Simulation summary

ωB97M-V/SMD//B3LYP-D4 gives the aqueous cleavage of the Si-Si bond of SiH(NH2)2-SiH3 (a cluster model of silicon-rich nitride) by water (3 further explicit waters, in pure water, associative path) (remark: this method missed its lab check) a Gibbs energy of the third intermediate relative to the separated reactants (adduct, 25 °C) of -22.2 kJ/mol, a Gibbs energy of the fourth transition state relative to the separated reactants (Si-Si breaks, 25 °C) of 4.2 kJ/mol, a Gibbs energy of the fourth intermediate relative to the separated reactants (with the bond broken and a new group on the center, 25 °C) of -32.2 kJ/mol, a Gibbs energy of the fifth transition state relative to the separated reactants (H transfer, 25 °C) of -23.2 kJ/mol and a Gibbs energy of the product complex relative to the separated reactants (25 °C) of -125.6 kJ/mol. r2SCAN-D4/SMD//B3LYP-D4 predicts that the aqueous cleavage of the Si-N bond of SiF3-N(CH3)SiH3 (a cluster model of SiCN) by water (helped by H3PO4) (3 further explicit waters, etchant at 1 mol/L, associative path) (remark: this method missed its lab check) has a Gibbs energy of the third intermediate relative to the separated reactants (adduct, 25 °C) of -42.3 kJ/mol, a Gibbs energy of the fourth transition state relative to the separated reactants (Si-O breaks and H transfer, 25 °C) of 4.8 kJ/mol, a Gibbs energy of the fourth intermediate relative to the separated reactants (adduct, 25 °C) of -19.3 kJ/mol and a Gibbs energy of the product complex relative to the separated reactants (25 °C) of -36.6 kJ/mol. ωB97M-V/C-PCM//B3LYP-D4 gives the breaking of the Si-N bond by F⁻(aq) in silicon nitride modeled as the cluster SiF3-NHSi(OH)3 (3 added explicit waters, c(etchant) = 1 mol/L, along the associative path) (remark: this method missed its lab check) a Gibbs energy of the third intermediate relative to the separated reactants (adduct, 25 °C) of -65.6 kJ/mol, a Gibbs energy of the fourth transition state relative to the separated reactants (Si-N breaks, 25 °C) of -52.3 kJ/mol and a Gibbs energy of the product complex relative to the separated reactants (25 °C) of -68.1 kJ/mol. PBE0-D3(BJ)/SMD//B3LYP-D4 predicts that the aqueous cleavage of the Hf-O bond of Hf(OSiH3)2(OH)-OSiH3 (a cluster model of a silicate of Hf) by HF2⁻ (3 further explicit waters, etchant at 1 mol/L, a path on which the metal first binds the new group) (remark: this method missed its lab check; includes the metal's uptake of water; the metal may hold too few waters; forms with a further bridge, which can be much lower, were left out) has a Gibbs energy of the third intermediate relative to the separated reactants (with the bond whole and a new group other than water on the metal, 25 °C) of -71.1 kJ/mol, a Gibbs energy of the fourth transition state relative to the separated reactants (Hf-O breaks, 25 °C) of -36.1 kJ/mol and a Gibbs energy of the product complex relative to the separated reactants (25 °C) of -76.7 kJ/mol. r2SCAN-D4/SMD//B3LYP-D4 gives the aluminum silicate model compound SiF$_3$-OAl(OH)$_2$(H$_2$O) undergoing Si–O cleavage by H$_3$PO$_4$ in aqueous medium (3 further explicit waters, etchant at 1 mol/L, associative path) (remark: this method missed its lab check; includes the metal's uptake of water; the metal may hold too few waters; forms with a further bridge, which can be much lower, were left out) a Gibbs energy of the third intermediate relative to the separated reactants (adduct, 25 °C) of -30.1 kJ/mol, a Gibbs energy of the fourth transition state relative to the separated reactants (H transfer, 25 °C) of -8.9 kJ/mol, a Gibbs energy of the fourth intermediate relative to the separated reactants (adduct, 25 °C) of -28.9 kJ/mol, a Gibbs energy of the fifth transition state relative to the separated reactants (Si-O breaks and H transfer, 25 °C) of 3.3 kJ/mol and a Gibbs energy of the product complex relative to the separated reactants (25 °C) of -22.1 kJ/mol. r2SCAN-D4/SMD//B3LYP-D4 gives aqueous-phase scission of the zirconium–oxygen bond in Zr(OH)$_3$-OZr(OH)$_3$ (a molecular model for ZrO$_2$) by the HF$_2$⁻ ion (1 further explicit water, etchant at 1 mol/L, a path on which the metal first binds the new group) (remark: this method missed its lab check; includes the metal's uptake of water; the metal may hold too few waters; with so few waters the separated reactants lie too high, so the etchant seems too reactive; forms with a further bridge, which can be much lower, were left out) a Gibbs energy of the third intermediate relative to the separated reactants (with the bond whole and a new group other than water on the metal, 25 °C) of -116.4 kJ/mol and a Gibbs energy of the product complex relative to the separated reactants (25 °C) of -73.8 kJ/mol. LC-ωPBE-D3(BJ)/SMD//B3LYP-D4 gives aqueous-phase scission of the silicon–oxygen bond in SiF$_3$-OSi(OH)$_3$ (a molecular model for SiO$_2$) by the OH⁻ ion (6 further explicit waters, etchant at 1 mol/L, associative path) (remark: this method missed its lab check) a Gibbs energy of the third intermediate relative to the separated reactants (adduct, 25 °C) of -64.9 kJ/mol, a Gibbs energy of the fourth intermediate relative to the separated reactants (adduct, 25 °C) of -36.0 kJ/mol, a Gibbs energy of the fifth intermediate relative to the separated reactants (adduct, 25 °C) of -47.8 kJ/mol and a Gibbs energy of the product complex relative to the separated reactants (25 °C) of -76.0 kJ/mol. LC-ωPBE-D3(BJ)/SMD//B3LYP-D4 gives the aqueous cleavage of the Si-N bond of SiCl(OH)2-NHSiH3 (a cluster model of nitride with leftover Cl) by F⁻ with NH4⁺ (3 further explicit waters, etchant at 1 mol/L, its parts already together, associative path) (remark: this method missed its lab check) a Gibbs energy of the third intermediate relative to the separated reactants (adduct, 25 °C) of 18.7 kJ/mol, a Gibbs energy of the fourth transition state relative to the separated reactants (Si-N breaks, 25 °C) of 29.5 kJ/mol and a Gibbs energy of the product complex relative to the separated reactants (25 °C) of -9.2 kJ/mol. LC-ωPBE-D3(BJ)/SMD//B3LYP-D4 gives the aqueous cleavage of the Si-P bond of SiF3-PH2 (a cluster model of phosphorus-doped silicon) by HF (3 further explicit waters, etchant at 1 mol/L, associative path) (remark: this method missed its lab check) a Gibbs energy of the third intermediate relative to the separated reactants (adduct, 25 °C) of -72.3 kJ/mol, a Gibbs energy of the fourth transition state relative to the separated reactants (Si-P breaks and H transfer, 25 °C) of -46.7 kJ/mol and a Gibbs energy of the product complex relative to the separated reactants (25 °C) of -82.9 kJ/mol. PBE0-D3(BJ)/SMD//B3LYP-D4 gives H$_3$O⁺-mediated Si–N hydrolysis in the SiN_x cluster model Si(NH$_2$)$_2$(OH)-NHSiH$_3$ in aqueous acid (1 further explicit water, etchant at 1 mol/L, associative path) (remark: this method missed its lab check; with so few waters the separated reactants lie too high, so the etchant seems too reactive) a Gibbs energy of the third intermediate relative to the separated reactants (adduct, 25 °C) of -68.9 kJ/mol, a Gibbs energy of the fourth transition state relative to the separated reactants (Si-N breaks, 25 °C) of -50.9 kJ/mol and a Gibbs energy of the product complex relative to the separated reactants (25 °C) of -128.7 kJ/mol. PBE0-D3(BJ)/SMD//B3LYP-D4 gives the aqueous cleavage of the Ge-O bond of Ge(OH)3-OSiH3 (a cluster model of SiGe's oxide) by oxalic acid (3 further explicit waters, etchant at 1 mol/L, associative path) (remark: this method missed its lab check) a Gibbs energy of the third intermediate relative to the separated reactants (adduct, 25 °C) of 5.9 kJ/mol, a Gibbs energy of the fourth intermediate relative to the separated reactants (adduct, 25 °C) of 10.4 kJ/mol, a Gibbs energy of the fifth transition state relative to the separated reactants (H transfer, 25 °C) of 25.4 kJ/mol, a Gibbs energy of the fifth intermediate relative to the separated reactants (adduct, 25 °C) of 25.9 kJ/mol, a Gibbs energy of the sixth intermediate relative to the separated reactants (adduct, 25 °C) of 38.1 kJ/mol and a Gibbs energy of the seventh transition state relative to the separated reactants (Ge-O breaks, 25 °C) of 37.8 kJ/mol. ωB97M-V/C-PCM//B3LYP-D4 gives the aqueous cleavage of the Si-N bond of Si(NH2)F2-NHSiH3 (a cluster model of silicon nitride) by H2F3⁻ (3 further explicit waters, etchant at 1 mol/L, associative path) (remark: this method missed its lab check) a Gibbs energy of the third intermediate relative to the separated reactants (adduct, 25 °C) of -30.1 kJ/mol, a Gibbs energy of the fourth transition state relative to the separated reactants (3 H transfers, 25 °C) of -8.9 kJ/mol, a Gibbs energy of the fourth intermediate relative to the separated reactants (adduct, 25 °C) of -56.4 kJ/mol, a Gibbs energy of the fifth transition state relative to the separated reactants (Si-N breaks, 25 °C) of -38.5 kJ/mol and a Gibbs energy of the product complex relative to the separated reactants (25 °C) of -85.6 kJ/mol. PBE0-D3(BJ)/SMD//B3LYP-D4 gives the reaction of TiF$_3$-NHTi(OH)$_3$ (a model cluster for the oxidized titanium nitride surface) with H$_2$O$_2$ in water that breaks the Ti–N bond without O–O cleavage (3 further explicit waters, etchant at 1 mol/L, a path on which the metal first binds the new group) (remark: this method missed its lab check; includes the metal's uptake of water; the metal may hold too few waters; forms with a further bridge, which can be much lower, were left out) a Gibbs energy of the third intermediate relative to the separated reactants (with the bond whole and a new group other than water on the metal, 25 °C) of -89.4 kJ/mol, a Gibbs energy of the fourth transition state relative to the separated reactants (Ti-N breaks, 25 °C) of -64.9 kJ/mol and a Gibbs energy of the product complex relative to the separated reactants (25 °C) of -156.4 kJ/mol. ωB97M-V/SMD//B3LYP-D4 gives Ti–O bond cleavage in Ti(OH)$_3$-OTi(OH)$_3$ (TiO$_2$ cluster model) by HF$_2$⁻ and NH$_4$⁺ in aqueous solution (3 further explicit waters, etchant at 1 mol/L, its parts already together, a path on which the metal first binds the new group) (remark: this method missed its lab check; includes the metal's uptake of water; the metal may hold too few waters; forms with a further bridge, which can be much lower, were left out) a Gibbs energy of the third intermediate relative to the separated reactants (with the bond whole and a new group other than water on the metal, 25 °C) of -48.8 kJ/mol, a Gibbs energy of the fourth transition state relative to the separated reactants (Ti-O breaks, 25 °C) of -22.3 kJ/mol and a Gibbs energy of the product complex relative to the separated reactants (25 °C) of -31.6 kJ/mol. PBE0-D3(BJ)/SMD//B3LYP-D4 predicts that the aqueous reaction Si(NHSiH$_3$)$_3$-NH$_2$ + NH$_2$O⁻ (Si–N scission, SiN_x cluster model) (3 further explicit waters, etchant at 1 mol/L, associative path) (remark: this method missed its lab check) has a Gibbs energy of the third intermediate relative to the separated reactants (adduct, 25 °C) of 36.2 kJ/mol, a Gibbs energy of the fourth transition state relative to the separated reactants (Si-N breaks, 25 °C) of 40.8 kJ/mol and a Gibbs energy of the product complex relative to the separated reactants (25 °C) of -19.1 kJ/mol. PBE0-D3(BJ)/SMD//B3LYP-D4 gives the aqueous cleavage of the Si-Si bond of SiF$_2$-Si on an edge of a ten-atom silicon cage capped with H, as on a (100) face (a cluster model of silicon), by water (helped by NH$_3$) (3 further explicit waters, etchant at 1 mol/L, associative path) (remark: this method missed its lab check) a Gibbs energy of the third intermediate relative to the separated reactants (with the bond broken and a new group on the center, 25 °C) of -2.8 kJ/mol, a Gibbs energy of the fourth transition state relative to the separated reactants (H transfer, 25 °C) of -0.1 kJ/mol and a Gibbs energy of the product complex relative to the separated reactants (25 °C) of -77.8 kJ/mol.